a free-standing (001) film of 2 cation layers cut from tetragonal (P42/nmc) Hf0.5Zr0.5O2, indexed on a 3.6 × 3.6 × 5.2 Å cell, Hf and Zr in alternate planes, with 2 H2O taken up on each face per 26 Å² cell
functional: one-shot HSE06 on r2SCAN+rVV10 orbitals and geometries
remark: not checked against measurements; it may have no barrier to the lower form; the bare film was held to its symmetry; sensitive to the arrangement of H; only metastable
ΔIP vs. bare film (bulk VBM reference, mean of both surfaces): -1.78 eV

Mn substituting for Ni at the coincidence interface of NiAl(110) with Ru(0001), one solute atom per 0.93 nm², matched at 8:15 surface cells, rotated by 30°, Ru strained by -0.2% and -2.2%
functional: r2SCAN
remark: not checked against measurements; an idealized interface, with no sites tried inside the Ru; the conductor would break within itself first
free-surface segregation energy (substitutional, bulk NiAl reference, solute on the NiAl fracture face, negative = binding): -0.62 eV

Mn at the coincidence interface of Rh(111) with bcc Ta(110), one solute atom per 0.75 nm², matched at 6:5 surface cells, rotated by 19.5°, Ta strained by -0.4% and -2.4%
functional: r2SCAN
remark: not checked against measurements; an idealized interface, with no sites tried inside the Ta
minimum segregation energy over all sites, relative to a substitutional site in bulk Rh (negative if bound): -0.08 eV

bilayer GaSe (parallel, AbbA BccB → AbbA CaaC sliding), P = 1 GPa along the layer normal, ABC notation starting at the bottom, uppercase for anion sites
functional: r2SCAN+rVV10
remark: this method missed its lab check
shear domain wall width (Frenkel-Kontorova model): 3.58 nm

diffusion of the pair of substitutional W and a vacancy on Si sites along the (011) twin boundary in MnP-type NiSi
functional: r2SCAN
remark: not checked against measurements
energy change on moving the defect from bulk NiSi to the boundary (negative if energetically favourable): -0.65 eV

am-InGaZnO₄ with a surface OH concentration of 6.9 per nm², C atom (in C4H13N2OSn; bonded to 3 H and N; C-N 1.46 Å; one of 2 alike) of the adsorbed product of the step O-Sn(NMe2)3* + H2O → O-Sn(NMe2)2(OH)* + HNMe2 (earlier: Sn(NMe2)4 binds at O-H and loses NMe2 as HNMe2), areal coverage of 0.86 per square nanometer
functional: r2SCAN on r2SCAN+rVV10 geometries
remark: one small patch, and a learned potential made the glass; the surface is metastable, as it has a lower form; the product may have lower forms
C Bader charge (ground state): 0.32 e
atoms-in-molecules (AIM) charge on C with the core vacancy present and its charge counted: -0.76 e
Bader electron gain ΔN of the adsorbate in response to core ionization (overestimates the transferred charge): 0.16
range (max − min) of C 1s shifts over like atoms in the initial-state approximation: 0.11 eV

Ir in Fm-3m, randomly placed S atoms on Ir sites, 5.8 per 100 lattice sites, atoms at rest, averaged over directions
functional: r2SCAN + Kubo-Greenwood on PBEsol geometries
remark: not fully relaxed
residual resistivity ρ0: 28.6 micro-ohm cm
residual electrical resistivity normalized by defect concentration: 5.0 μΩ cm per % of sites

α-cristobalite SiO2(101) with 4.9 single silanols per nm², band of the rock of CH3 bonded to N (the highest in wavenumber of 3 such; 3 modes per cell) at the reacting site after the step Hf-O-H* + Hf(NMe2)4 → Hf-O-Hf(NMe2)3* + HNMe2 (earlier: HfCl4 binds at O-H and loses Cl as HCl, then H2O replaces the grafted group's Cl with OH, releasing HCl (three times)), 1.6 nm² cell
functional: r2SCAN+rVV10
remark: such values missed their lab check in r2SCAN+rVV10; the product may have lower forms
harmonic band position averaged over modes with intensities as weights: 1280 cm⁻¹

In-Ga-O in the amorphous phase (In:Ga at. ratio 3:1), O atom (bonded to 4 In; 3.31 Å from the defect) at an O vacancy (charge +2; the missing O was bonded to 2 In and 1 Ga; nearest metals Ga at 2.3 Å, In at 2.5 Å, In at 2.5 Å, Ga at 2.6 Å and In at 2.9 Å)
functional: LAK on r2SCAN geometries
remark: such values missed their lab check; a learned potential made the glass
¹⁷O C_Q: -1.60 MHz

individual Zr atom on the (100) surface of Au
functional: RPBE
remark: the same calculation in r2SCAN+rVV10 missed its lab check on metal adatoms; the adatom is metastable, as it's lower once it enters or rearranges the surface
adsorption energy referenced to the isolated gas-phase atom (negative if bound): -5.193 eV

gallium monophosphide, point defect Cr_Ga, charge 0, spin 3/2, about C3v symmetry, nucleus: Ga with 4 P at 2.35 to 2.36 Å, 3.96 Å from the atom with the most spin, mean of 3 alike
functional: r2SCAN on HSE06 geometries
remark: the isotropic part lacks core polarization; in a test radical the isotropic part was over 25% off the all-electron value
Fermi contact term for ⁶⁹Ga: 47.1 MHz
Ga-69 dipolar hyperfine constant A_dip (A∥ = A_iso + 2A_dip): 2.31 MHz

bare W(100), one impact of a neutral 25 eV He atom, incident along the normal, on a line that passes 1.21 Å from W at the top and 1.58 Å from W at the top, slab at 0 K
functional: RPBE on r2SCAN geometries
remark: not checked against measurements; the slab is thin for this impact; one trajectory, not a mean
net energy change after the He impact: relaxed slab with the He plus whatever left it at rest, minus pristine slab plus free He: 6.13 eV

zinc-blende ZnS(110) with 1 H₂S per top Zn (⅓ dissociated into SH and H), surface S atom (bonded to 2 H, and to Hf of the adsorbate; donating an H bond to S; 1.6 Å above the adsorbate-free surface's top heavy atom) beside reacted HfCl4 (turned into Cl4H2HfS (with H2S from the slab, on S and Zn)), areal coverage of 0.82 per square nanometer
functional: PBEsol ΔSCF on r2SCAN+rVV10 geometries
remark: its lab check passed, but had no case like this; the surface is metastable, as it has a lower form; other products may be lower
S 2p3/2 BE (vs. E_vac of the adsorbate-free surface, one-point calibration to experiment): 168.56 eV
S 2p3/2 chemical shift referenced to the substrate's own S 2p3/2 line: 2.09 eV

copper in Fm-3m, cobalt impurity atom on the (111) facet, close-packed, square-faceted A steps separated by 12.4 Å terraces on unreconstructed vicinal (557), one Co for every 7.6 Å of step
functional: PBEsol
remark: the same calculation in r2SCAN+rVV10 missed its lab check
step binding energy (most stable step site vs. most stable terrace site, positive if the step is favored): 0.06 eV
change in step energy per unit length on moving Co from the terrace to the step: -8 meV/Å
base-10 logarithm of the occupation of the most favourable step site relative to the most favourable terrace site (dilute Boltzmann approximation, 25 °C): 1.0
base-10 logarithm of the occupation of the most favourable step site relative to the most favourable terrace site (dilute Boltzmann approximation, 200 °C): 0.6
base-10 logarithm of the occupation of the most favourable step site relative to the most favourable terrace site (dilute Boltzmann approximation, 400 °C): 0.5

Si(111)-(2×2) with adatoms and rest atoms and 3.9 HCl nm⁻² adsorbed on the initially clean surface, removal of one surface atom as SiCl4(g), 1.53 nm^2 surface supercell
functional: RPBE//r2SCAN+rVV10
remark: not checked against measurements; a rebuilt layer, which a real surface needn't reach; an upper bound
E_rem, lowest value among the sites found, any ligands sourced from the surface: 5.17 eV

monoclinic ZrO2 in P21/c, Ga on Zr's site, charge 0, spin 1/2, about C1 symmetry, nucleus: Zr with 7 O at 2.03 to 2.28 Å, 2.28 Å from the atom with the most spin
functional: DD-PBE0 on HSE06 geometries
remark: a lower, rearranged state exists; the isotropic part lacks core polarization
b(⁹¹Zr) (axial hf coupling, A∥ = a + 2b): 0.58 MHz

metallic silver in Fm-3m, freestanding 1.19 nm (111) film, thickness: 5 atomic layers, adsorbate: O (ordered, top side only), coverage: 6.9 atoms/nm²
functional: PBEsol on rescaled r2SCAN geometries
electronic density of states D(EF) per atom of the conducting material: 0.398 states/(eV atom)

C in Fd-3m, Mo on C's site, charge 0, spin 1, about Td symmetry, nucleus: C with 4 C at 1.52 to 1.55 Å, 3.93 Å from the atom with the most spin, mean of 12 alike
functional: HSE06
carbon-13 contact hyperfine coupling: 1.28 MHz
axial component b of the carbon-13 hyperfine tensor (A∥ = a + 2b): 0.42 MHz
spin-up minus spin-down electron count in the atom's Voronoi cell: 0.003 electrons
p-orbital spin population in the atom's PAW sphere: 0.001 electrons

GeO₂/Ge(001) interface, O atom (bonded to 2 Ge at 1.75 to 1.78 Å with an angle of 135°; 3.6 Å from the defect's centre; 0.8 Å into the amorphous GeO2 from the interface) at a Ge dangling bond (backed by three Ge) (charge -1; 1.3 Å into the Ge from the interface) in a stack
functional: HSE06
remark: one small model of the interface
ground-state IAO charge of O: -0.83 e

t-phase HfO₂ (space group P42/nmc) with 3.12 cation% Sc and 3.12 cation% V, unstressed, disorder represented by a single Hf₃₀ScVO₆₄ quasirandom cell
functional: PBEsol
remark: the same calculation in r2SCAN+rVV10 missed its lab check
total energy relative to the ferroelectric orthorhombic phase (Pca21): 43.3 meV per formula unit

near-interface C_O with added F in a-SiO₂/a-InGaZnO₄ (model 2), distance from interface 1 into the amorphous InGaZnO₄: 6.6 Å
functional: HISS
remark: one site in one model; shallow levels aren't counted; includes a wider rearrangement of the stack
stable charge state at the a-InGaZnO₄ VBM: 5 e
charge state of lowest formation energy at the conduction band minimum of amorphous InGaZnO₄: 3 e

monoclinic hafnium(IV) oxide in P2₁/c, (Sn_Hf–Hᵢ) defect complex, total magnetization (μB): 1 for q = 0, 0 for q = -1, metastable minimum for q = 0
functional: HISS
remark: one charge is never the lowest (negative U); it has rearranged away from the named sites
ΔQ (0/-1): 3.68 amu^½ Å
maximum atomic displacement between charge states 0 and -1: 0.70 angstrom

Si–Cl bond scission by OH⁻(aq) in the Si(SiH₃)₃–Cl cluster representing a halogen-etched Si surface, no extra explicit H2O, [etchant] = 1 M, direct route, no adduct
functional: B3LYP-D4/C-PCM
remark: this method missed its lab check; rough, as its top isn't a saddle; with so few waters the barrier may be far off
rise in G at 25 °C evaluated between the same two points as the ωB97M-V barrier: 22.5 kJ/mol

a free-standing (110) film of 6 cation layers cut from rutile (P42/mnm) SnO2, 2×1 cell, bare, doped with 2 N for O and 1 O vacancy per 43 Å² cell, dopants in the second cation layer
functional: one-shot HSE06 on r2SCAN+rVV10 orbitals and geometries
remark: the same calculation in r2SCAN+rVV10 missed its lab check
energy change on dopant segregation from the middle of the slab (negative if energetically preferred): -0.077 eV per N

C-type yttrium sesquioxide, point defect Al_Y, Y site surrounded by 6 O atoms averaging 2.28 Å away, m_tot(q = +2) = 2 μB, m_tot(q = +1) = 1 μB
functional: HSE06
remark: the carrier changes its orbital on the way; the host also self-traps holes; from an extrapolated curve; such barriers missed their lab check, and real ones can be far lower
classical hole trapping barrier from configuration-coordinate potential energy curves, defect charge +1 before capture: 0.05 eV
Marcus activation energy for hole capture by the defect in charge state +1: 0.06 eV

outward diffusion of N at the Mo/Si-terminated tetragonal MoSi2(110) surface, the most weakly bound atom of an adsorbed layer of 9.3 N atoms/nm² (5 per cell), with the others left on the surface, from its most stable site up to 2.15 Å deep to that on the surface
functional: r2SCAN+rVV10 + harmonic transition-state theory on rescaled rev-vdW-DF2 geometries and vibrations
remark: not checked against measurements; the layer reconstructs the surface, and other reconstructions may be lower; a whole plane shifted sideways, so it may depend on the slab's size
log₁₀(k/s⁻¹) at 200 °C: -10.3
log₁₀(k/s⁻¹) at 300 °C: -6.2
log₁₀(k/s⁻¹) at 400 °C: -3.4

amorphous hydrogenated silicon-rich nitride (SiN:H) with 13 atomic percent hydrogen (simulation cell Si₅₂N₅₆H₁₆), reaction Si-H + NH3 → Si-NH2 + H2 of one molecule with one Si-H bond, cleavage of one 1.49 Å bond chosen for a low-lying transition state, between an attacked Si bonded to 2 H and 2 N and a leaving H bonded to 1 Si
functional: r2SCAN+rVV10
remark: not checked against measurements; the glass is a bond-switching model
reactant complex energy with respect to the isolated molecule and the empty glass: -0.27 eV

amorphous In-Ga oxide (In:Ga = 1:2), O atom (neighbours Ga at 1.81 Å (which has 4 O), In at 2.08 Å (5 O), In at 2.26 Å (5 O); 2.54 Å from the defect) at an O vacancy (charge 0; the missing O was bonded to 2 In and 1 Ga; nearest metals Ga at 1.5 Å, In at 1.8 Å, In at 2.3 Å, Ga at 3.4 Å and Ga at 3.4 Å)
functional: LAK with a full core hole on r2SCAN geometries
remark: such values missed their lab check; a learned potential made the glass
O K-edge NEXAFS onset shift referenced to the same atom without the defect: -0.47 eV
defect-induced shift of the same atom's O K-edge absorption centroid: -0.27 eV

Ag3 cluster adsorbed on clean RuO₂(110), unreacted with the surface
functional: r2SCAN+rVV10
remark: this method missed its lab check; the slab's magnetism may be an artefact
energy of the heaped or upright form relative to the flat-lying form: 0.35 eV

Co(CO)₄* → Co(CO)₃* + CO* on Si-terminated CoSi₂(111) with 2.7 N(CH₃)₂ nm⁻² preadsorbed, cell cross-section 1.12 nm^2
functional: rev-vdW-DF2
remark: this method missed its lab check on clean surfaces' barriers
reaction barrier measured from the adsorbed reactant: 0.37 eV
energy of the activated complex relative to the reactant in the gas phase: -1.62 eV

Ga-Zn-O in the amorphous phase (Ga:Zn at. ratio 5:1), Ga atom (bonded to 4 O; 2.47 Å from the defect) at an O vacancy with one H 4.0 Å away (charge +1; as H on metal; the missing O was bonded to 3 Ga; the metals nearest to the vacant site are Ga at 1.7 Å, Ga at 2.1 Å, Ga at 2.4 Å, Ga at 3.0 Å and Ga at 3.4 Å)
functional: LAK on r2SCAN geometries
remark: such values missed their lab check; a learned potential made the glass; includes a lasting rearrangement of the glass; the sign means little, as η is near 1
C_Q (e²qQ/h) of ⁷¹Ga: 16.1 MHz

GaN(10-10) surface with each top-layer Ga capped by one NH₂ and each top-layer N by one H, band of the rock of NH2 bonded to Ga (2 modes per cell) at the reacting site before the step N-H* + SiMe3(NMe2) → N-SiMe3* + HNMe2, supercell cross-section 1.0 nm²
functional: r2SCAN+rVV10
remark: not checked against measurements
infrared intensity I⊥ (per cell, field perpendicular to the surface plane): 0.7 km/mol